Calculated properties

[hybrid DFT (HSE06)] MgCu₂SiS₄ (Pmn2₁), Pb dopant on a Si site (Pb(Si)), 1 of 4 replaced: theoretical widest gap in the density of states around E_F = 1.615 eV, theoretical highest occupied to lowest unoccupied eigenvalue gap = 1.615 eV; vs experimental value: undoped MgCu2SiS4 (orthorhombic, Pmn21): band gap = 3.2 eV
[r²SCAN+SOC] LaO₃ (Cmcm): DOS within ~0.2 eV of E_F = 0.158 states/eV per atom
[DFT-LDA] BaZrIr (100) (P4/nmm), 9.3 Å thick film (remark: doubtful: it includes the strain energy of another functional's geometry): surface energy σ = 1.12 J m-2
[DFT (PBEsol)] NiCu5 (P-3m1): volume per atom = 11.1 Å³/atom
[MACE-MPA-0 (machine-learned potential)] NaAgGaBO₄ (I-4): compression modulus = 109 GPa
[PET-MAD-S 1.6 (machine-learned potential)] Nb₅Ru (P4/mmm), neutral Nb-site vacancy (V(Nb)) (site 1 of 3), 24-atom host supercell, Nb-rich regime: defect formation enthalpy ΔH_f = 2.72 eV
[DFT (PBEsol)] ordered Sn₀.₁₈₇₅Ge₀.₀₆₂₅Si₀.₇₅ (Cm), neutral Sn-on-Si antisite (Sn(Si)) (site 11 of 12), 32-atom supercell, elemental reference states (remark: doubtful: it relaxed to a cell whose proportions differ from the given one's by over 8%): defect formation enthalpy ΔH_f = 0.12 eV
[DFT (r2SCAN)] BaSnO2 (Pmmn): hole effective mass (harmonic mean over directions) = 1.780 m_e